Simulation summary

amorphous multicomponent oxide with In, Ga and Zn cations in a mole ratio of 2:1:1, O atom (bonded to 1 In, 1 Ga and 2 Zn; 2.62 Å from the defect) at interstitial H (charge -1; as H on metal; nearest metals In at 1.8 Å, Ga at 2.4 Å, In at 2.6 Å, In at 3.2 Å and Zn at 3.4 Å)
functional: DFT-r2SCAN
remark: not checked against measurements; a learned potential made the glass; usually not the lowest form at this charge; includes a lasting rearrangement of the glass; without the cell's charged background, about 0.2 eV higher per unit of positive charge; with the core hole its sign may differ
initial-state O 1s binding-energy shift (relative to its element's mean in the defect-free film): 0.20 eV
initial-state O 1s binding-energy shift (relative to the same atom without the defect): 0.13 eV

O transfer from adsorbed cyclo[CH(O)CH2CH2CHCHCH2CH2CH] to the Rh(211) surface to form adsorbed cod, cod: 1,5-cyclooctadiene
functional: harmonic transition-state theory on optB88-vdW//rev-vdW-DF2
remark: the same calculation in rev-vdW-DF2 missed its lab check on barriers
log10 of the forward rate constant in s⁻¹ (200 °C): 5.7
log10 of the forward rate constant in s⁻¹ (300 °C): 7.1
log10 of the forward rate constant in s⁻¹ (400 °C): 8.1
log10 of the backward rate constant in s⁻¹ (300 °C, per site at unit coverages): -0.9

Ni(PF3)4 adsorbed on Ni-terminated δ-Ni2Si(100) (axes b < a < c)
functional: detailed balance with unit sticking on rev-vdW-DF2
remark: this method missed its lab check on binding energies; some starts fell apart, so it may be short-lived
log10 of the desorption rate constant in s⁻¹ (200 °C): 12.4
log10 of the desorption rate constant in s⁻¹ (300 °C): 13.3
log10 of the desorption rate constant in s⁻¹ (400 °C): 13.8

HCl decomposition (HCl* → Cl* + H*) over O-modified Ir(111) with 5.8 O adatoms per nm², surface cell area 1.03 nm²
functional: harmonic transition-state theory on r2SCAN+rVV10//rev-vdW-DF2
remark: the same calculation in rev-vdW-DF2 missed its lab check on clean surfaces' barriers; an adsorbed state may be short-lived
log10 of the forward rate constant in s⁻¹ (200 °C): 11.1
log10 of the forward rate constant in s⁻¹ (300 °C): 11.4
log10 of the forward rate constant in s⁻¹ (400 °C): 11.5

methyl-functionalized amorphous SiO2 (model of SiOCH) with 2.8 Si-CH3/nm² and 1.4 OH/nm², Ge2H6 adsorbed, 1.45 nm² supercell
functional: r2SCAN+rVV10
remark: one patch of a glass that a learned potential made; the slab may have a lower form
shortest distance from the molecule's H to the surface's H: 2.25 Å
net Bader charge of the adsorbed molecule: 0.03 e

the gas-phase reaction cyclo[C(CH3)CH2CH2CH2CH] → cyclo[C(CH3)CHCH2CH2CH] + H
functional: a collision-limit estimate on CCSD(T)//PBE0-D3(BJ) with Lindemann falloff
remark: not checked against measurements
log10 of an upper bound on the rate constant in s⁻¹ (300 °C, in 100 Pa of N2): -15.4

β-Si3N4 (P63/m), interstitial H, net spin 0 μB at charge +1 and 1 μB at charge 0, in a metastable form at charge 0
functional: HISS
remark: one charge is never the lowest (negative U)
mass-weighted displacement ΔQ between the charge states (+1/0): 2.02 amu^½ Å
largest displacement of an atom between the charge states (+1/0): 0.19 Å

an isolated pair of neutral Sb and I atoms, lowest electronic state found, relative to the separate atoms
functional: scalar-relativistic Hartree-Fock
remark: not checked against measurements
interaction energy (2.4 Å apart): -0.307 eV

SiC (No. 186), cleavage fracture on (01-12) planes, 4H structure, cleaved so that each side keeps part of one atomic plane, leaving C outermost on both
functional: DFT-r2SCAN
remark: this cut was chosen for its relaxed work, and a flat one may break fewer bonds
largest atomic magnetic moment (at a rigid opening of 1.05 Å): 0.30 μB
largest atomic magnetic moment (at a rigid opening of 1.4 Å): 0.56 μB
largest atomic magnetic moment (at a rigid opening of 1.9 Å): 0.39 μB
largest atomic magnetic moment (at a rigid opening of 2.6 Å): 0.86 μB
largest atomic magnetic moment (at a rigid opening of 3.6 Å): 0.52 μB

bare W(110), C atom (in CH3; bonded to 3 H, and to 3 W of the surface; one of 2 alike) of reacted AlMe3 (split into CH3Al (on W) and 2 × CH3 (on W)), coverage 0.88 per nm²
functional: PBEsol ΔSCF on r2SCAN+rVV10 geometries
remark: not checked against measurements; other products may be lower
core-level C 1s binding-energy shift (relative to C bonded to 3 H and Al in gaseous AlMe3, after adding the adsorbate-free surface's work function): -0.15 eV

wurtzite GaN with 4.17% Er on the cation sublattice, no applied stress, one SQS realization with cell contents Ga46Er2N48, uniformly poled (one domain)
functional: r2SCAN+rVV10
remark: this method missed its lab check
piezoelectric constant d33: 3.4 pm/V
piezoelectric constant d31: -1.7 pm/V
piezoelectric constant d15: -3.5 pm/V
piezoelectric constant d33,f of a clamped film (along c): 2.40 pm/V

gaseous PbF4⁻, doublet, anion of: lead tetrafluoride
functional: ωB97X-D3(BJ)
Hirshfeld charge on the Pb atom: 0.59 e
Hirshfeld charge on each F atom: -0.40 e
Hirshfeld spin population on the Pb atom: 0.36
Hirshfeld spin population on each F atom: 0.16

an O vacancy in amorphous In-Ga-Zn oxide (In:Ga:Zn = 1:1:2), 162-atom sample no. 7, Fermi level at the conduction band minimum, against ½O2
functional: DD-PBE0
remark: a learned potential made the glass; not checked against measurements; corrected for the glass's own relaxation
lowest formation energy plus long-range migration barrier (charge +2): 4.78 eV

Fe(CO)3(PH3)⁺ → CO⁺ + Fe(CO)2(PH3) (gas phase)
functional: ωB97M-V//ωB97X-D3(BJ)
remark: not checked against measurements; the double hybrid and the other functionals disagree; a ground state's spin is unsure
dissociation energy at 0 K: 9.08 eV

a (001) superlattice of perovskite SrTiO3 and LaAlO3, 3 and 1 cation planes in turn, stress-free, space group P4bm, pseudocubic axes a ≤ b, single domain at 0 K and fixed strain
functional: DFT (LDA)
remark: the same calculation in r2SCAN+rVV10 missed its lab check; omits the quantum motion that keeps real SrTiO3 non-polar
mean static permittivity: 85.6
static permittivity normal to the layers: 37.8
static permittivity along a: 109
static permittivity along b: 109
static permittivity along c: 37.8

CH3CH2CH2C* dissociation to CH3CH2CHC* + H* at the (10-11) surface of ruthenium
functional: rev-vdW-DF2
remark: this method missed its lab check
activation barrier from the adsorbed reactant: 0.51 eV

NiAl (No. 221), freestanding 3.06-nm-thick (111)-oriented thin film, conduction along [10-1] at 300 K, decomposed by atomic-sphere projection, 37 layers of atoms, each face ending in aluminum
functional: DFT-r2SCAN
share of the ballistic conductance (layer 19 from the top, Al): 0.5 %

hydroxylated α-Al2O3(0001), with 15.3 bridging OH per nm², surface O atom (bonded to H and Al, and to Si of the adsorbate; donating an H bond to O; 0.3 Å above the adsorbate-free surface's top heavy atom) beside intact adsorbed SiF4, coverage 0.73 per nm²
functional: HSE06 ΔSCF on r2SCAN+rVV10 geometries
remark: its lab check passed, but had no case like this; a bond of the surface opens
core-level O 1s binding energy (from the vacuum level of the adsorbate-free surface, calibrated to one measured line): 537.16 eV
core-level O 1s binding-energy shift (relative to the substrate's own line): 3.00 eV

Si, C_Si–C_i pair, charge -1, spin 1/2, about C2v symmetry, nucleus: C with 1 C at 1.44 Å and 2 Si at 1.85 Å, part of the defect, 1.44 Å from the atom with the most spin
functional: r2SCAN on HSE06 geometries
remark: in a test radical the isotropic part was over 25% off the all-electron value
isotropic ¹³C hyperfine coupling a: -12.9 MHz
axial ¹³C hyperfine coupling b (A∥ = a + 2b): 1.50 MHz

monoclinic (P21/c) Hf0.5Zr0.5O2 with Ba on 6.25% of the cation sites and compensating vacancies on 3.12% of the O sites, stress-free, one quasi-random Hf15Zr15Ba2O62 cell
functional: HSE06 on r2SCAN+rVV10 geometries
remark: not checked against measurements
energy relative to the polar Pca21 phase: -34.6 meV per formula unit

aqueous equilibrium [Cr(H2O)6]³⁺ + C6H5O7³⁻ ⇌ [Cr(C6H5O7)(H2O)3] + 3 H2O, ligand, in any protonation state: citrate
functional: PBE0-D3(BJ)/SMD//B3LYP-D4 with no outer waters
remark: the same calculation in ωB97M-V/SMD missed its lab check; the method's mean absolute error on like measurements is 8.8 log units
log10 of the binding constant at 25 °C: 42.7

gas-phase dissociative ionization e⁻ + GeH3(OiPr) → GeH2(OiPr)⁺ + H + 2 e⁻
functional: r2SCAN-D4//ωB97X-D3(BJ)
remark: not checked against measurements
thermochemical threshold energy at 0 K: 10.51 eV

monoclinic ZrO2 (No. 14), S_O, on O bonded to 3 Zr at 2.09 Å on average, magnetization 0 μB per cell at charge 0 and 1 μB per cell at charge -1
functional: HISS
remark: from an extrapolated curve; such barriers missed their lab check, and real ones can be far lower
classical capture barrier from the configuration-coordinate curves (electron capture at charge 0): 0.07 eV
Marcus capture barrier (electron capture at charge 0): 0.08 eV

zinc-blende GaAs (F-43m), Sb on As's site, in the growth that favours it most, with chemical potentials relative to the elements of 0 eV for Sb and -0.43 eV for As
functional: r2SCAN with HSE06 band edges
remark: not checked against measurements
formation energy with Fermi level at valence band top (charge 0): 0.25 eV
formation energy with Fermi level in mid gap: 0.25 eV

amorphous InGaZnO4 of low density (5.53 g/cm³), H atom (neighbours In at 1.78 Å (which has 3 O); nearest O at 2.73 and 2.77 Å) at an O vacancy holding one H (charge 0; as H on metal; the missing O was bonded to 4 In; nearest metals In at 2.1 Å, In at 2.2 Å, In at 2.6 Å, In at 2.7 Å and Ga at 3.6 Å)
functional: HSE06 on r2SCAN geometries
remark: a learned potential made the glass; this form is never the stable one in HSE06
net s spin on the atom (in its PAW sphere): 0.017 electrons

amorphous multicomponent oxide with In, Ga and Zn cations in a mole ratio of 2:3:1, O atom (of a hydroxyl; neighbours Ga at 1.90 Å (which has 4 O), In at 2.12 Å (6 O); H at 1.004 Å; 1.0 Å from the defect) at interstitial H (charge -1; as a hydroxyl; nearest metals Ga at 2.5 Å, In at 2.5 Å, Ga at 2.6 Å, Ga at 3.0 Å and Ga at 3.0 Å)
functional: HSE06 on r2SCAN geometries
remark: such values missed their lab check; a learned potential made the glass; it may ionize in a larger cell; metals trap two of the electrons, and in HSE06 such forms are almost never as stable as charge +1
quadrupole coupling C_Q of ¹⁷O: 6.10 MHz
field-gradient asymmetry η: 0.56

zinc-blende GeSi (No. 216), Er_Si
functional: DFT-HSE06
remark: not converged with the cell's size; a charge may not be stable; not checked against measurements
zero phonon line (electron capture at charge 0): 0.71 eV
relaxation energy (electron capture at charge 0): 0.33 eV
mean phonon energy (electron capture at charge 0): 17 meV
lower bound on the Huang Rhys factor (electron capture at charge 0): 18.9
classical barrier to nonradiative capture (electron capture at charge 0): 0.11 eV
emission peak if radiative (electron capture at charge 0): 0.38 eV

gaseous TaF5(OH2), name: aquapentafluorotantalum
functional: binary-encounter-Bethe (BEB) theory on Hartree-Fock orbitals with an ωB97M-V threshold
remark: not checked against measurements; its ionization threshold is unsure; Hartree-Fock's electronic state may differ from DFT's
total electron-impact ionization cross section at 200 eV: 9.30 Å²
total electron-impact ionization cross section at 500 eV: 6.26 Å²
total electron-impact ionization cross section at 1000 eV: 4.01 Å²

Si-terminated IrSi(011) bearing a SiH3 adlayer (axes b < a < c), surface cell area 1.57 nm²
functional: r2SCAN+rVV10//rev-vdW-DF2
remark: not checked against measurements; at best metastable in rev-vdW-DF2; lies above a mixture of thinner and denser layers in rev-vdW-DF2
mean formation energy per adsorbate (8.3 per nm², against SiH4(g) and H2(g)): -0.88 eV

Si–O bond cleavage in Si(OH)2F-OSi(OH)3 (SiO2 cluster model) by HF with H3PO4 in aqueous solution, reactants plus 3 explicit H2O, preformed etchant complex conc. 1 M, associative mechanism
functional: LC-ωPBE-D3(BJ)/SMD//B3LYP-D4
remark: this method missed its lab check; in ωB97M-V/SMD it lies below a neighboring minimum, so is no barrier from that side
Gibbs energy of the third transition state relative to the separated reactants (Si-O breaks, 25 °C): 44.1 kJ/mol

reaction Al(CH3CH(CH2)CH3)(Me-amd)* → Al(CH3CH(CH2)CH3)* + Me-amd* on Al-terminated RuAl(100), Me-amd: N,N'-dimethylacetamidinate
functional: harmonic transition-state theory on r2SCAN+rVV10//rev-vdW-DF2
remark: the same calculation in rev-vdW-DF2 missed its lab check on barriers; a lower minimum than the products' lies just after the saddle
log10 of the backward rate constant in s⁻¹ (300 °C, per site at unit coverages): 9.5

a-In-Ga-Zn-O (In:Ga:Zn = 1:4:1) containing an H_i defect, mean value over the sites
functional: DFT-r2SCAN
remark: a learned potential made the glass; not checked against measurements; the RPA puts such levels lower in energy; some of its traps are shallow in r2SCAN, and may ionise in a larger cell
transition level below conduction band (+1/-1): -0.57 eV
transition level below conduction band (+1/-1, after any downhill hop at each charge): -0.58 eV